Calculations on one impact of a neutral 4 eV Xe atom on adsorbate-free Pt(111) (45° off-normal incidence, aimed along a line 1.84 Å from one top-layer Pt atom and 1.91 Å from another, substrate temperature 0 K, depths relative to the highest substrate atom, negative above it) with r²SCAN molecular dynamics (remark: one trajectory, not a mean) yield a ΔPE at 1.3 fs of -0.06 eV, a ΔPE at 27.2 fs of -0.10 eV, a ΔPE at 53.7 fs of -0.11 eV, a ΔPE at 80.2 fs of -0.01 eV, a ΔPE at 107.4 fs of 0.37 eV and a ΔPE at 136.7 fs of 1.32 eV.

With LAK on r²SCAN geometries, we obtain for a Zn atom (neighbours O at 1.98, 2.04, 2.09 and 2.14 Å; nearest metal Zn at 2.90 Å; 1.67 Å from the defect) at an O vacancy (charge +2; the missing O was bonded to 2 Ga and 1 Zn; nearest metals Zn at 1.7 Å, Ga at 2.6 Å, Ga at 2.8 Å, Ga at 3.6 Å and Ga at 3.7 Å) in a-InGaZnO₄ at a low density of 5.24 g/cm³ (remark: such values missed their lab check; a learned potential made the glass; includes a lasting rearrangement of the glass; the sign means little, as η is near 1) a zinc-67 quadrupolar coupling C_Q of -13.6 MHz and an electric-field-gradient (EFG) asymmetry η of 0.95.

With DD-r²SCAN, we obtain for the Se_{O} defect in baddeleyite-type hafnium dioxide (O site with 3 Hf ligands, mean bond length 2.08 Å, net spin moment 0 μB when the charge is +4 and 1 μB when it is +3, metastable geometry at charge +4) (remark: it has rearranged away from the named sites; one charge is never the lowest (negative U); the host also self-traps holes; such barriers missed their lab check, and real ones can be far lower) an Eb,p (classical, CC diagram, q = +3 before capture) of 0.02 eV and a hole capture barrier from Marcus theory (initial charge state +3) of 0.01 eV.

With r²SCAN on r²SCAN+rVV10 geometries, we obtain for a Sn atom (in C6H18N3Sn; bonded to 3 N, and to Ru of the surface) of reacted Sn(NMe2)4 (split into C6H18N3Sn (on Ru) and C2H7N (with H from the slab, with no bond to the surface)) on Ru(0001) fully covered with fcc-site H (surface coverage 0.99 nm⁻²) (remark: other products may be lower) a Sn Bader charge (ground state) of 1.68 e, a Bader charge on core-ionised Sn, counting the hole's positive charge of 1.75 e and a core-hole-induced increase in the adsorbate's Bader electron count (overestimates CT) of 0.85.

With binary-encounter-Bethe (BEB) theory on Hartree-Fock orbitals with an ωB97M-V threshold, we obtain for gaseous Hf(NMe2)2(OH)2 (name: bis(dimethylamido)dihydroxohafnium) (remark: not checked against measurements; Hartree-Fock's electronic state may differ from DFT's) a total electron ionization cross section at 8 eV of 0.0554 Å², a total electron ionization cross section at 10 eV of 0.559 Å², a total electron ionization cross section at 12 eV of 1.23 Å², a total electron ionization cross section at 15 eV of 3.01 Å², a total electron ionization cross section at 20 eV of 7.67 Å² and a total electron ionization cross section at 30 eV of 14.9 Å².

Calculations on Cu hopping between interstitial positions in molybdenum phosphide (MoP) (No. 187) with HSE06 on r²SCAN geometries (remark: not checked against measurements; a hybrid on so coarse a k-mesh is unreliable in a metal) yield an energy barrier for migration parallel to [001] of 2.17 eV.

Calculations on Ag substituting for Al at the (101)[010] symmetric tilt grain boundary in θ-CuAl2 (one solute atom per 0.92 nm²) with DFT-PBEsol (remark: not checked against measurements; a lower structure of the clean boundary exists) yield a Rice-Wang change in work of separation per solute atom, solute at its most stable site on either fracture surface (negative if embrittling) of 0.08 eV.

With r²SCAN+rVV10//rev-vdW-DF2, we obtain for a layer of CH₃C adsorbed on the silicon-terminated (210) face of TiSi (indexed with b < c < a) (cell cross-section 0.97 nm^2) (remark: not checked against measurements) an average formation energy per adsorbate at a coverage of 1.0 nm⁻², relative to gas-phase CH₄ and H₂ of 1.85 eV, an average formation energy per adsorbate at a coverage of 2.1 nm⁻², relative to gas-phase CH₄ and H₂ of 1.86 eV, an average formation energy per adsorbate at a coverage of 3.1 nm⁻², relative to gas-phase CH₄ and H₂ of 1.86 eV, an average formation energy per adsorbate at a coverage of 4.1 nm⁻², relative to gas-phase CH₄ and H₂ of 1.86 eV, an average formation energy per adsorbate at a coverage of 5.1 nm⁻², relative to gas-phase CH₄ and H₂ of 2.00 eV and an average formation energy per adsorbate at a coverage of 6.2 nm⁻², relative to gas-phase CH₄ and H₂ of 2.08 eV.

Calculations on the reaction N-[C2H6ClSi]* + HfCl4 → N-HfCl3* + [C2H6ClSi]Cl at a full inhibitor layer of dichlorodimethylsilane (bound by SiMe2Cl2 + H* → SiC2H6Cl* + HCl; 2.6 per nm²) on amorphous Si3N4 with 4.3 NH2 and 4.3 NH per nm² (1.16 nm² cell) with HSE06-D3(BJ)//r²SCAN+rVV10 (remark: not checked against measurements; its edge-sharing tetrahedra may be unusually reactive; one patch of a glass that a learned potential made; the slab has a lower form) yield a reaction energy with the products still adsorbed, referenced to the separated reactants of 0.25 eV and a reaction energy from the separated reactants to the separated products of 0.61 eV.

With PBEsol on r²SCAN geometries, we obtain for an extra Cu atom in amorphous HfAl2O5 (mean over cells' lowest sites) (remark: not checked against measurements; a learned potential made the glass; a charge between them is left out, as it didn't stay on the guest) a (+1/-1) charge transition level above the VBM of 3.16 eV.

Calculations on Bi adatom on a free-standing 1H-MoSe₂ monolayer with two neighbouring V_Se2 column vacancies, top and bottom Se missing in each (as adsorbed, periodic sheet model with 77 atoms) with HSE06+rVV10 on r²SCAN+rVV10 geometries yield an E_HOMO vs. vacuum level on the side with the atom of -5.53 eV and an absolute LUMO level on the vacuum scale, atom side of -4.76 eV.

Calculations on a Cl atom (bonded to Si; one of 2 alike) of intact adsorbed Si2Cl6 on bare Rh(111) slab (surface coverage 1.01 nm⁻²) with r²SCAN+rVV10 (remark: at best metastable, as a reacted form is lower) yield a Cl–Si bond length of 2.06 angstrom and a vertical position with respect to the top non-H surface atom prior to adsorption of 5.2 angstrom.

Calculations on the gas-phase dissociative ionization e⁻ + BCl(NMe2) → BCl + NMe2⁺ + 2 e⁻ with B2GP-PLYP-D3(BJ)//ωB97X-D3(BJ) (remark: not checked against measurements; a ground state's spin is unsure; the ion is taken intact, though it has a lower isomer) yield a 0 K thermochemical limit for the reaction of 12.60 eV.

With rev-vdW-DF2//r²SCAN+rVV10, we obtain for the reaction Ni(dmae)* + Cl* → Ni vacancy + NiCl(dmae)(g) (dmae = 2-dimethylaminoethoxide) at a top Ni atom (originally bonded to 5 Cl) on (101̄4) facet of NiCl₂ (1.44 nm^2 surface supercell) (remark: not checked against measurements) a ΔE_des of the etch product of 3.04 eV.

Calculations on FE ZrO₂(111) (Pca2_1) between Si-terminated CoSi₂(111) plates with no voltage across them (6 cation layers, fluorite (C1) CoSi₂ pseudomorphic to the film, single ferroelectric domain, abrupt junctions, P relative to centrosymmetric cubic fluorite) with PBEsol on r²SCAN+rVV10 geometries (remark: not checked against measurements) yield an Ez in the film (+z along the out-of-plane polarization) of 0.7 MV/cm.

With r²SCAN+rVV10, we obtain for tetrakis(tert-butoxo)hafnium adsorbed on AlN(0001) slab in which three of every four top aluminum atoms carry NH₂ and the fourth carries NH₃ (simulation cell cross-section 1.00 nm²) (remark: not checked against measurements; crowded by its periodic images; the polar slab has an unscreened field) a molecular adsorption energy, E(surface + molecule) − E(surface) − E(molecule) of -1.13 eV.

Calculations on the reaction WCl5 → WCl4* + Cl* on Co(0001) (clean surface) (surface cell area 0.84 nm², p = 10 Pa) with transition-state theory on optB88-vdW//r²SCAN+rVV10 (remark: r2SCAN+rVV10 missed its lab check on sticking probabilities; its electronic state is in doubt) yield an Arrhenius activation energy for reaction from the adsorbed state (250 °C) of 0.11 eV, a log10 of the rate constant from the adsorbed state in s⁻¹ at 250 °C of 11.3, a log10 kr (reverse reaction, kr in s⁻¹) at 250 °C of 6.8 and a log10 of the site-normalised forward rate (s⁻¹) at 250 °C, reverse step neglected of 4.1.

Calculations on the As + Cs system (two neutral atoms in free space) (zero of energy at infinitely separated atoms, lowest electronic state obtained) with scalar-relativistic ωB97M-V (remark: not checked against measurements) yield a pair potential V(r) at r = 0.3 Å of 10593.0 eV, a pair potential V(r) at r = 0.35 Å of 7200.2 eV, a pair potential V(r) at r = 0.4 Å of 5007.0 eV, a pair potential V(r) at r = 0.45 Å of 3525.8 eV, a pair potential V(r) at r = 0.5 Å of 2569.3 eV and a pair potential V(r) at r = 0.6 Å of 1468.2 eV.

Calculations on gaseous SiH3(iBu) (name: isobutylsilane) with ωB97M-V without VV10//ωB97X-D3(BJ) yield a μ_tot of 0.90 D.

With rev-vdW-DF2 on r²SCAN+rVV10 geometries, we obtain for the reaction Si-O + HF → Si-F + H-O of one molecule with one Si-O bond in Si₂₇C₁₈O₄₅H₅₄ supercell representing low-k OSG (SiCOH) with 2 terminal methyls per 3 Si (bond with min. ETS among those tested) (remark: barely checked against measurements; the glass is a bond-switching model; probably about 0.2 eV too low, to judge by coupled cluster on molecules) an Ea (from the molecule's lowest state next to the bond) of 0.92 eV.

Calculations on a-Al₂O₃/a-In₃GaZn₂O₈ interface with a nearby oxygen vacancy (2.6 Å into the amorphous In3GaZn2O8 from interface 1, total charge 0, reaction: the O vacancy + H2 → 2 H on its cations) with RPBE (remark: one path at one site in one model; not checked against measurements) yield a reverse barrier of 0.70 eV.

Calculations on the hcp Ru(0001) / 7.2 C atoms per nm² / CsCl-type RuAl(110) junction (from bottom to top, 15:8 cell coincidence, strain no more than 2%, close-packed rows aligned) with DFT-r2SCAN (remark: an idealized interface) yield a Bader charge of interlayer C, averaged over atoms of -1.04 e, a minimum C-Al internuclear distance of 2.04 angstrom and a minimum C-Ru internuclear distance of 1.90 angstrom.

Calculations on wurtzite AlN co-doped with Zn (8.33% of cation sites) and Hf (8.33% of cation sites) (fully relaxed Al₄₀Zn₄Hf₄N₄₈ supercell, one special quasi-random structure) with DFT-HSE06 (remark: not checked against measurements) yield an a-axis lattice parameter of 3.166 angstrom and a lattice constant c of 5.003 angstrom.

Calculations on antipolar orthorhombic Hf₀.₅Zr₀.₅O₂ (space group Pbca) in which aluminum and titanium substitute for 12.5% and 6.25% of the cations, respectively, and 3.12% of the oxygen sites are left empty to compensate (fully relaxed Hf₁₃Zr₁₃Al₄Ti₂O₆₂ supercell, one special quasi-random structure) with DFT (LDA) (remark: not checked against measurements) yield a minimum pseudocubic lattice parameter of 4.967 angstrom, a second-longest pseudocubic lattice parameter of 4.976 angstrom and a longest pseudocubic lattice constant of 5.087 angstrom.

Calculations on inward diffusion of F at the Si-terminated tetragonal MoSi2(112) surface (1.2 F atoms/nm², from its most stable site up to 2.15 Å deep to that 2.15 to 4.3 Å deep) with BEEF-vdW + harmonic transition-state theory on rescaled rev-vdW-DF2 geometries and vibrations (remark: not checked against measurements; a host atom moved far off its site) yield a log₁₀ rate constant (s⁻¹) at 200 °C of -18.3, a log₁₀ rate constant (s⁻¹) at 300 °C of -12.9 and a log₁₀ rate constant (s⁻¹) at 400 °C of -9.0.

With PBEsol on r²SCAN geometries, we obtain for Be on W's site at the top of the slip by 1/2[1-11] on (110) in W (Im-3m) (remark: not checked against measurements; the reference site may not be converged) an E_seg at the site nearest the fault plane, negative for binding of -0.640 eV.

With BEEF-vdW on rescaled rev-vdW-DF2 geometries, we obtain for Si-terminated CoSi₂(111) with one Si atom in the surface plane replaced by Rh (Rh does not stay on-site when relaxed) (remark: the same calculation in rev-vdW-DF2 missed its lab check on pure metals; the thin clean slab is slightly more stable with its upper planes slid) a Rh_Si defect formation energy with chemical potentials from solid Rh and solid Si of -0.11 eV and a segregation energy E_seg with respect to the same type of site at a depth of 6.1 Å (negative if this site is favoured) of -0.40 eV.

With r²SCAN+rVV10, we obtain for GaN(0001), with OH on three in four of the top Ga atoms and H2O on the rest, after replacing 1.0 OH per nm² by Cl (1.05 nm² cell) (remark: from a provisional projection; the polar slab has an unscreened field; the starting surface has a lower form) an average ICOHP of the Cl-Ga bonds for added Cl coordinated to 1 Ga of -6.36 eV and a mean Cl-Ga bond order (ICOBI) for added Cl bonded to 1 Ga of 0.78.

With r²SCAN+rVV10 with PBEsol's Born charges and ε∞, we obtain for the perovskite polymorph of CaTiO₃ ((001) film at +3% biaxial strain, space group Pmn21, pseudocubic axes a ≤ b, single domain at 0 K and fixed strain) (remark: this method missed its lab check; the cell is polar, so this may be a frozen ferroelectric's response; r2SCAN+rVV10 overestimates undoped CaTiO3's permittivity) an out-of-plane differential permittivity averaged over fields from −1 to +1 MV/cm of 56.3, an out-of-plane polarization change ΔP⊥ under an applied field of 1 MV/cm of 4.90 μC cm⁻² and a capacitive energy density at 1 MV/cm (E ⊥ film plane) of 2.42 J/cm³.

Calculations on Pt on Si's site in 4H-SiC (P63mc) (on the 2b site with 4 C neighbours at a mean 1.89 Å, with the pure elements as reservoirs) with DFT-HSE06 (remark: a hybrid suits this metal reservoir poorly; not checked against measurements) yield a formation energy (EF = Eg/2) of 5.40 eV, an equilibrium charge state for a mid-gap Fermi level of 0.00 e, a formation energy in the +2 charge state with the Fermi level at the valence band maximum of 3.64 eV, a formation energy in the +1 charge state with the Fermi level at the valence band maximum of 4.25 eV, a formation energy in the 0 charge state with the Fermi level at the valence band maximum of 5.40 eV and a formation energy in the -1 charge state with the Fermi level at the valence band maximum of 7.08 eV.

With r²SCAN + a Boltzmann size-effect model, we obtain for niobium tin carbide MAX phase ((0001) single crystal, transport along [112̄0], fully diffuse surface scattering (p = 0)) (remark: not checked against measurements; its bulk resistivity comes from a calculation that missed its lab check) a line resistivity at 295 K (5 nm CD, aspect ratio 1) of 31.0 μΩ·cm, a line resistivity at 295 K (10 nm CD, aspect ratio 1) of 22.1 μΩ·cm and a line resistivity at 295 K (20 nm CD, aspect ratio 1) of 17.8 μΩ·cm.

Calculations on the electron-impact fragmentation of BiI₂ gas into the cation BiI⁺ and the atomic anion I⁻ with ωB97M-V//ωB97X-D3(BJ) (remark: not checked against measurements) yield a 0 K thermochemical limit for the reaction of 6.53 eV.